DFT results

1. Si(100)-(2×1):F with one F per dimer atom, etch step (*Si)2(*SiF)SnF + HF(g) → (*Si)(*SiF)SnF2 + *SiH (HF breaking the Sn-Si back bond; Sn in place of the reacting Si atom), 1.18 nm² slab model: r2SCAN+rVV10 d(Sn–F) of the new bond in the product 1.92 Å, d(Si–H) of the new bond in the product 1.49 Å
2. β-Si<sub>3</sub>N<sub>4</sub>(0001) slab capped with 6.0 NH<sub>2</sub>/nm² and 6.0 NH/nm², etch step (*N)2(*NH)SnF + HF(g) + H2O(g) → (*N)2SnF2···*NH2 + H2O(g) (HF adding across the Sn-N back bond (to *NH), with H2O as the proton's relay; Sn in place of the reacting Si atom), 1.50 nm² slab model: r2SCAN+rVV10 d(Sn–F) of the new bond in the product 2.00 Å, d(N–H) of the new bond in the product 1.04 Å